Simulation summary

silicon dangling bond with two O back-bonds and one Si back-bond near the SiO₂/Si(001) interface (model no. 2), 0.9 Å into the amorphous SiO2 from interface 1, total charge 0, reaction: Si-H + H2S → Si-SH + H2 | HSE06 (remark: one path at one site in one model; not checked against measurements) | E_rel of the initial state (ref. charge-neutral passivated site alone and free H₂S) 0.24 eV | energy at the top of the reaction barrier, taking the isolated uncharged passivated site plus H₂S in vacuum as zero 1.98 eV | final-state energy relative to the isolated neutral passivated site and gas-phase H₂S 0.62 eV